Computed values

Sr₂PdIn₂Sn₄ (101) (space group #139), 17.0 Å thick layer
functional: vdW-DF-C09
mean density of states in a window of roughly ±0.2 eV centred on EF: 0.476 states/eV per atom

BaLaAgS₃ (space group #63), Sb_S center (5-fold site), sublattice concentration 1/18
functional: DFT-HSE06
remark: doubtful: it includes the strain energy of another functional's geometry
energy of substitution: 3.20 eV

Mg2Zn3Al2 (space group C2/m), (110) surface, 11.1 Å film
functional: DFT-HSE06
E_vac − EF: 3.62 eV

Pd₃CuZn (001) (space group #63), 8.1 Å thick layer
functional: DFT-HSE06
remark: doubtful: it includes the strain energy of another functional's geometry
surface energy per unit area: 1.40 J m⁻²

HfZrSi₂Se₈ (space group #82)
functional: DFT-r2SCAN
mixing energy relative to ZrSiSe₄ and HfSiSe₄ in the I41/a structure: 0.308 meV atom⁻¹

MgLaRhSi₂ (space group #119), Zn_Si center, sublattice concentration 1/10
functional: r2SCAN+SOC
remark: doubtful: it includes the strain energy of another functional's geometry
energy of substitution: 1.24 eV

B₄PAsSb₂ (112̄0) (space group #160), 8.7 Å thick layer
functional: DFT-PBEsol
surface energy per unit area: 1.33 J m⁻²

Sr₂HFCl₂ (space group #115), I_Cl center, sublattice concentration 1/16
functional: DFT-HSE06
unit-cell edge length a: 4.151 angstrom
c: 7.054 angstrom
average of the 9 shortest interatomic distances from the doping site: 3.305 angstrom
relative change in volume per atom: 2.066 %

TiIrP (101̄0) (space group #189), 16.1 Å thick layer
functional: DFT-r2SCAN
surface energy per unit area: 2.35 J m⁻²

Mo₃GeSi₅ (space group #44)
functional: DFT-r2SCAN
mean density of states in a window of roughly ±0.2 eV centred on EF: 0.071 states/eV per atom

Y3In3Se5S (space group Cm)
functional: DFT (LDA)
mh* (harmonic average over directions): 0.234 mₑ

W2Co3Ni3 (space group R32), (10-10) surface, 5.8 Å film
functional: DFT-HSE06
remark: doubtful: it includes the strain energy of another functional's geometry
surface energy per unit area: 1.34 J m⁻²

CsCdAs (space group #129)
functional: DFT-HSE06
calculated bandgap: 0.85 eV

MoReS₃Te (space group #6), freestanding sheet, 1 ML
functional: rVV10
cleavage energy Ecl: 0.51 J m⁻²

CuHg2AlTe4 (space group Pmn21)
functional: DFT-HSE06
calculated bandgap: 0.97 eV

NaNCO (space group #160)
functional: HSE03
calculated largest spacing between adjacent energy levels near the Fermi level: 5.641 eV
calculated energy gap between occupied and unoccupied states: 5.641 eV

MoVS₄, neutral vanadium-on-Mo antisite defect in a sheet, 36-atom host supercell, chemical potentials taken from the elemental phases
functional: N12
remark: doubtful: it includes the strain energy of another functional's geometry
E_f: 0.23 eV

Rb₄BeP₂ (112̄0) (space group #166), 14.4 Å thick layer
functional: DFT-r2SCAN
IP: 2.46 eV

CaPt₃B (space group #162), neutral Arᵢ center, 30-atom host supercell, chemical potentials taken from the elemental phases
functional: PET-OMat-S (machine-learned potential)
E_f: 6.12 eV

K₂Cd₃SnP₄ (010) (space group #8), 4.3 Å thick layer
functional: optB88-vdW
EA: 2.60 eV

Au₄InSn₂Sb (space group #25)
functional: DFT-PBEsol
mean atomic volume: 21.4 Å3/atom

Ca₂LaRh (110) (space group #63), 11.2 Å thick layer
functional: DFT-PBEsol
surface energy per unit area: 0.90 J m⁻²

NiTi₂O₅ (space group #63), P_O center (next to 1 Ni and 3 Ti), sublattice concentration 1/30
functional: DFT-r2SCAN
unit-cell edge length a: 3.873 angstrom
lattice parameter b: 9.584 angstrom
c: 9.891 angstrom
average of the 4 shortest interatomic distances from the doping site: 2.341 angstrom
relative change in volume per atom: 2.236 %

Lu₈O₈H₇F (space group #160)
functional: DFT-HSE06
mean atomic volume: 11.9 Å3/atom

V₅P₃N (space group #193), neutral Va_V center (8-fold site), 36-atom host supercell
functional: DFT-r2SCAN
mean radial displacement of the defect's first coordination shell (positive outward): -0.076 angstrom
maximum host-atom displacement: 0.096 angstrom

Ta₄PtNi, slab cut parallel to the (101) plane, ≈8 Å thick, Ni → Co substitution at the outermost Ni sites
functional: DFT-PBEsol
E_vac − EF: 4.44 eV

U2Fe2Sn (space group P4/mbm)
functional: DFT-r2SCAN
mean density of states in a window of roughly ±0.2 eV centred on EF: 0.633 states/eV per atom

ZnGeO₃ ilmenite, Ni_Zn center, sublattice concentration 1/8
functional: DFT-r2SCAN
net μ_spin per cell: 2 μ_B
highest spin magnetic moment among all atomic sites: 1.690 μ_B

MgLaNi2Si2 (space group P-3m1), neutral La vacancy, 24-atom cell
functional: DFT-r2SCAN
mean density of states in a window of roughly ±0.4 eV centred on EF: 0.534 states/eV per atom

Hf₂Ti₃Al₂C₃ (space group #166), neutral Va_Al center, 40-atom host supercell
functional: vdW-DF2
mean density of states in a window of roughly ±0.4 eV centred on EF: 0.427 states/eV per atom

T′-La2CuO4 (space group I4/mmm), C substituting for O (6-fold site), 1 in 20
functional: DFT-PBEsol
energy of substitution: 6.55 eV

Fe₃Pt₂Ni (100) (space group #12), 12.8 Å thick layer
functional: HSE12s
magnetic moment: 1.94 μ_B/atom